Q: What does r2SCAN meta-GGA give for the O atom (of those within 4 Å) whose 1s level changes most at an O vacancy holding one H (charge -1; with two electrons trapped on metals) in InGaZnO4 in a low-density amorphous state at 4.75 g/cm³ (remark: such values missed their lab check; a learned potential made the glass; some sites may ionize in a larger cell; some sites aren't minima in HSE06; some sites include a lasting rearrangement of the glass; most sites are probably less stable than at charge +1)?
A: The mean magnitude of the ¹⁷O quadrupolar coupling constant C_Q over 24 sites is 4.24 MHz, the lowest absolute value of C_Q(¹⁷O) across 24 sites is 2.03 MHz, the ¹⁷O C_Q magnitude (max of 24 sites) is 6.56 MHz, the 1σ variation over 24 sites in the unsigned ¹⁷O NMR quadrupolar coupling C_Q is 1.30 MHz, the 3-site mean of the magnitude of C_Q = eQV_zz/h for O-17 bound to 1 Ga and 2 Zn is 4.89 MHz and the 3-site mean of the magnitude of C_Q = eQV_zz/h for O-17 bound to 2 In and 1 Zn is 4.94 MHz.